{"compound": "Sn2Ge2S3Te", "space_group": "Pm", "method": "PET-MAD-S 1.6 (machine-learned potential)", "remark": "doubtful: it includes the strain energy of another functional's geometry", "E_f [eV per atom]": -0.27}
{"compound": "Sr2CrO4Cl", "space_group": "Pbcm", "system": "Br substituting for Cl, 1 in 4", "method": "PW91", "net spin magnetization integrated over the cell [Bohr magnetons]": 4, "largest single-site spin moment (m_max) [Bohr magnetons]": 0.882}
{"compound": "As4CdGe2Mg", "space_group": "I-4", "method": "LDA", "remark": "doubtful: it includes the strain energy of another functional's geometry", "ΔH_mix relative to CdGeAs2 (I-42d) and MgGeAs2 (I-42d) [meV atom⁻¹]": -1.107}
{"compound": "Co2O4Si", "space_group": "I4_1/amd", "system": "Al atom occupying a Si lattice site, 1 in 4", "method": "GGA-PBE", "near-Fermi-level density of states (DOS, window half-width ≈ 0.4 eV) [states/eV per atom]": 0.626, "spin polarization near the Fermi level [%]": -94.24, "net spin magnetization integrated over the cell [Bohr magnetons]": 25, "largest single-site spin moment (m_max) [Bohr magnetons]": 2.569}
{"compound": "Al7P2As5", "space_group": "R3m", "system": "Ge substituting for Al (site 5 of 7), 14.3% Ge", "method": "revTPSS", "theoretical HOMO-LUMO gap [eV]": 0.000}
{"compound": "ordered Ta0.25Nb0.75N", "space_group": "P-6m2", "system": "W atom occupying a Ta lattice site, 1 in 4", "method": "LDA", "remark": "doubtful: it includes the strain energy of another functional's geometry", "substitution energy [eV]": 1.42}
{"compound": "Ir2O8TiW", "space_group": "Immm", "method": "GGA-PBEsol", "bulk modulus [GPa]": 275}
{"compound": "CuAu-ordered Al0.5In0.5As", "system": "Ga atom occupying an In lattice site, 1 in 8", "method": "LDA", "remark": "doubtful: it includes the strain energy of another functional's geometry", "substitution energy [eV]": -0.21}